DFT results

| Compound | Symmetry | Case | Theory | Remark | Surface energy γ relative to the bulk crystal and gas-phase H2 [J m-2] |
|---|---|---|---|---|---|
| (0001) 4H-germanium surface | P6_3/mmc, #194 | 20.0 Å film, hydrogen-capped | rev-vdW-DF2 | doubtful: it includes the strain energy of another functional's geometry | 0.468 |
| (10-10) wurtzite SiGe surface | - | 10.2 Å film, hydrogen-capped | optB88-vdW | doubtful: it includes the strain energy of another functional's geometry | 0.354 |
| (10-10) 4H-carborundum surface | P6_3mc, #186 | 8.0 Å film, hydrogen-capped | MACE-MPA-0 (machine-learned potential) | - | -0.376 |